Simulation summary

PBE run on HfNF (P-1) finished: calculated VBM–CBM gap = 2.9 eV
MS2 run on ordered SrZr0.5Ti0.5O3 (I4/m) finished: calculated VBM–CBM gap = 2.9 eV
PBE run on MnTiO3 (R3c), -1.5% biaxial strain in the (0001) plane (remark: doubtful) finished: direction-averaged hole mass m_h (harmonic mean) = 4.046 m_e
PBE run on ordered Sc0.5Al0.5N (P4/mmm), at a pressure of 9 GPa finished: average volume per atom = 10 Å³ per atom
PBE run on Ga3PAs2 (Imm2) (remark: without LO-TO splitting) finished: highest-frequency Γ mode without LO–TO splitting = 340 cm-1
PET-OMAD-S (machine-learned potential) run on ZrSeTe, sheet finished: average two-dimensional elastic modulus E_2D = 47.51 N/m
PBE run on ordered In0.6Al0.4P0.8Sb0.2 (Cm) (remark: doubtful: it includes the strain energy of another functional's geometry) finished: enthalpy of formation = -0.3 eV/atom
r2SCAN run on BiCuCl4 (Cmmm) finished: average volume per atom = 25 Å³ per atom